{"compound": "SrRu2GeP", "space_group": "I4mm, tetragonal", "system": "substitutional Fe on the Ru site, substituted fraction x = 1/10", "method": "r2SCAN", "near-Fermi-level density of states (DOS, window half-width ≈ 0.4 eV) [states/eV per atom]": 0.460}
{"compound": "Li2NiIn", "space_group": "F-43m, cubic", "system": "substitutional Ag on the Li site (next to 4 Li and 4 Ni), substituted fraction x = 1/16", "method": "r2SCAN", "a-axis length [Å]": 6.164, "avg. dopant–NN distance (8 neighbors) [Å]": 2.667, "relative change in volume per atom [%]": 0.325}
{"compound": "V3Ag2SbS6", "space_group": "P31m, trigonal", "method": "r2SCAN", "near-Fermi-level density of states (DOS, window half-width ≈ 0.4 eV) [states/eV per atom]": 0.538}
{"compound": "Zr6AuSn", "space_group": "Pm-3", "system": "neutral Sn-on-Au antisite, 32-atom cell", "method": "r²SCAN+SOC", "near-Fermi-level density of states (DOS, window half-width ≈ 0.4 eV) [states/eV per atom]": 0.875}